Computed values

orthorhombic HfNbO4 (space group Cmmm) / r²SCAN / conduction-band effective mass 1.40 mₑ
triclinic titanium niobium oxide (space group P1) / r²SCAN / conduction-band effective mass 1.00 mₑ
monoclinic BaCrWO6 (space group C2) / r²SCAN+U / conduction-band effective mass 7.20 mₑ
triclinic Cs4TcSiS6 (space group P1) / r²SCAN+rVV10 / conduction-band effective mass 10.00 mₑ
Tl2CeAcSe4 (space group P2/m) / r²SCAN+rVV10 / conduction-band effective mass 10.00 mₑ
monoclinic Sr2CrMoO6 (space group C2/m) / r²SCAN+U / conduction-band effective mass 3.40 mₑ
triclinic Li2Pb9(P4O13)2(P2O7)2 (space group P-1) / r²SCAN / conduction-band effective mass 1.40 mₑ
RbC3O3N7 (space group Pca21) / r²SCAN / conduction-band effective mass 12.00 mₑ